Simulation summary

At the PBE+D3(BJ) level, ordered In0.875Ga0.125Te0.125Se0.875 (P3m1) (remark: without LO-TO splitting) shows a highest optical phonon frequency at Γ of 246 cm^-1.